Computed values

crystal; space group; case; method; remark; result
RuTi; Pm-3m; nickel diffusing by the vacancy mechanism, substitutional on the Ti site, paired with a Ti vacancy, chemical potentials limited by the elemental phases or spontaneous vacancy formation, competing compounds neglected; PBEsol on r2SCAN geometries; "the same calculation in r2SCAN missed its lab check; an upper bound; diffusion in real samples may be far faster"; "activation energy of diffusion with equilibrium vacancies, Ru-rich 5.06 eV; activation energy of diffusion with equilibrium vacancies, Ti-rich 6.57 eV"
Ge–N bond scission by HCl(aq) in the GeF3-NHGe(OH)3 cluster model of an oxidized Ge nitride surface; -; 3 more waters included explicitly, 1 mol dm⁻³ etchant with its components already associated, proceeds associatively; B3LYP-D4/C-PCM; "this method missed its lab check; rough, as its top isn't a saddle"; rise in G at 25 °C evaluated between the same two points as the ωB97M-V barrier 45.8 kJ/mol